* NaCrSi2O6 (C2/c, #15): BLYP elastic modulus C33 268 GPa, elastic modulus C44 67.5 GPa, elastic modulus C66 87.0 GPa